{"formula": "Zn2RuTi3", "sg": "I4/mmm, No. 139", "case": "56% unlike-species pairs, I4/mmm ordering", "xc": "r2SCAN-L", "remark": "doubtful: it includes the strain energy of another functional's geometry", "formation energy [eV per atom]": -0.4}
{"formula": "Pt2Co3W3", "sg": "Pmm2, No. 25", "xc": "MACE-MPA-0 (machine-learned potential)", "formation energy [eV per atom]": 0.1}